Simulation summary

monoclinic hafnium oxide, Al–Cu complex (Al_Hf–Cu_i), charge -2, atom: Cu with 3 O at 1.93 to 2.51 Å, 1 Al at 2.56 Å and 3 Hf at 2.56 to 2.75 Å, part of the defect / PBEsol ΔSCF on r2SCAN geometries (remark: such values missed their lab check, which had only other elements) / Cu 2p core-level binding energy shift relative to substitutional Cu on the Hf site in charge state -3: 1.76 eV
cuprite cuprous oxide, Cl–Zn complex (Cl_O–Zn_Cu), charge 0, atom: Cu with 1 O at 1.93 Å, 1 Zn at 2.36 Å, 2 Cu at 2.47 to 2.58 Å and 1 Cl at 2.51 Å, 1.7 Å from the defect / HSE06 ΔSCF on r2SCAN geometries (remark: such values missed their lab check, which had only other elements) / Cu 2p core-electron binding energy shift (ΔCEBE) relative to the pristine lattice: -0.15 eV